{"formula": "antipolar orthorhombic (Pbca) Hf0.5Zr0.5O2 with Sr on 3.12% of the cation sites and compensating vacancies on 1.56% of the O sites", "case": "clamped to the polar phase's (001) plane at +1% biaxial strain, in its own lowest orientation, one quasi-random Zr16Hf15SrO63 cell", "xc": "r²SCAN+rVV10", "effective coordination number of O": 3.4, "mean bond distance of O to its bonded neighbours [Å]": 2.141}
{"formula": "surface-fluorinated monoclinic HfO2(001) bearing 7.6 bridging fluorine atoms per square nanometer", "case": "Hf atom (bonded to 4 N, and to O and F of the surface) of intact adsorbed Hf(NMe2)4, adsorbed at a surface density of 0.95 × 10¹⁴ per cm²", "xc": "r²SCAN ΔSCF on r²SCAN+rVV10 geometries", "remark": "its lab check passed, but had no case like this; one of several forms of this termination; the surface is metastable, as it has a lower form; its calibration, in a metal, may not carry over; less sure for a transition metal in a compound", "BE(Hf 4f7/2) relative to E_vac of the surface prior to adsorption (single-line experimental calibration) [eV]": 21.58}
{"formula": "the reaction H2O2* → 2 OH* on Rh(111) precovered with 1.9 (MeCp) per nm²", "case": "1.57 nm² cell", "xc": "rev-vdW-DF2", "breaking O–O bond length in the transition state [Å]": 1.63, "imaginary frequency of the transition state (magnitude, rigid slab) [cm-1]": 318, "Bader charge on the adsorbate in the transition state (net) [e]": -0.21, "ΔZPE‡ (forward) [eV]": -0.03}
{"formula": "an extra Ga atom in amorphous Y2O3", "case": "Fermi level at mid-gap", "xc": "PBEsol on r²SCAN geometries", "remark": "not checked against measurements; a learned potential made the glass", "stable charge state q [e]": 3}
{"formula": "AlAs", "case": "vacancy-H pair (Va_As–H_i), charge -2, atom: As with 4 Al at 2.44 to 2.91 Å, 2.2 Å from the defect", "xc": "r²SCAN ΔSCF", "remark": "such values missed their lab check; one k-point can split like atoms by about 0.3 eV", "As 3d core-level binding energy shift from the defect-free crystal [eV]": -1.05, "initial-state term of ΔEB(As 3d) (defective minus perfect crystal) [eV]": -0.91, "final-state contribution to the As 3d core-level shift relative to the perfect crystal [eV]": -0.14}
{"formula": "intermediate of the gas-phase protolysis Ru(C2H5)Cp(CO)2 + CH3OH → Ru(CH3O)Cp(CO)2 + C2H6", "case": "singlet, in which the incoming O or N is bound to a CO's carbon", "xc": "PW6B95-D3(BJ)//ωB97X-D3(BJ)", "remark": "not checked against measurements", "ΔH_298 with respect to the isolated reactants [kJ/mol]": 42.6}
{"formula": "interstitial H near the interface of HfO2/SiO2 on Si(110)", "case": "1.2 Å into the Si from interface 1, the upper (110) face of Si against SiO2, bonded to 1 O at charge +1, bonded to 1 Si at charge -1", "xc": "r2SCAN", "remark": "one site in one model; a metastable level in HSE06; its depth differs with its charge; the same calculation in HSE06 missed its lab check", "ε(+1/0) − E_VBM, Si [eV]": 0.52, "ε(0/-1) − E_VBM, Si [eV]": 0.55}
{"formula": "α-cristobalite SiO2(101) with 4.9 single silanols per nm²", "case": "band of the antisymmetric Ge-O stretch of OH bonded to Ge (one mode per cell) at the reacting site before the step Ge-O-H* + Hf(NMe2)4 → Ge-O-Hf(NMe2)3* + HNMe2 (earlier: GeCl4 binds at O-H and loses Cl as HCl, then H2O replaces the grafted group's Cl with OH, releasing HCl (three times)), 1.6 nm² cell", "xc": "r²SCAN+rVV10", "remark": "such values missed their lab check in r2SCAN+rVV10", "harmonic frequency [cm-1]": 772, "harmonic wavenumber ν̃ of the deuterated analogue (D instead of H) [cm-1]": 763}
{"formula": "N substituting for O near the a-Al2O3/a-InGaZn4O7 interface", "case": "2.2 Å deep in the a-InGaZn4O7 layer measured from interface 1, bonded to 4 Zn", "xc": "HSE06", "remark": "one site in one model; a metastable level; includes a wider rearrangement of the stack; not converged with the cell's size; this method missed its lab check", "ε(+3/+2) − E_VBM, a-InGaZn4O7 [eV]": 1.22, "trap depth below the conduction band of amorphous InGaZn4O7, +3/+2 transition [eV]": 1.26, "ε(+3/+2) − E_VBM, a-Al2O3 [eV]": 1.01, "trap depth below the conduction band of amorphous Al2O3, +3/+2 transition [eV]": 4.43}
{"formula": "parallel bilayer of CdI2-type ZnBr2 on HfSe2 in AbC AbC stacking", "case": "stacking notation starts at the bottom, capitals mark anions, common in-plane lattice imposed on the layers", "xc": "HSE06 on r²SCAN+rVV10 geometries", "remark": "not checked against measurements", "valence band maximum at the Γ point with respect to the top-surface vacuum level [eV]": -6.001, "proportion of the valence-band-edge state localised in layer 1 from the bottom [%]": 100, "proportion of the valence-band-edge state localised in layer 2 from the bottom [%]": 0.00, "E_CBM(M) − E_vac (top side) [eV]": -4.755, "projected weight of the lowest-energy conduction band state on layer 1 from the bottom [%]": 100, "projected weight of the lowest-energy conduction band state on layer 2 from the bottom [%]": 0.00}
{"formula": "TiCp adsorbed on Si/Ti-terminated Ti5Si3(0001)", "xc": "optB88-vdW//rev-vdW-DF2", "remark": "the same calculation in rev-vdW-DF2 missed its lab check", "formation energy w.r.t. Ti(s) + CH4(g) + H2(g) [eV]": 3.19}
{"formula": "reaction Ni(CH2CHCH2)(Cp)* → Ni(cyclo[CCHCHCHCH])(CH2CHCH2)* + H* on Ni/Si-terminated NiSi(111) precovered with 1.7 CH2CHCH2 per nm²", "case": "1.16 nm² surface supercell", "xc": "optB88-vdW//rev-vdW-DF2", "remark": "the same calculation in rev-vdW-DF2 missed its lab check on clean surfaces' barriers; the barrier may be far too high, as the path may not begin at the reactant's lowest pose", "barrier height from the adsorbed reactant to the transition state [eV]": 1.05, "transition-state energy relative to the gas-phase reactant [eV]": -0.96}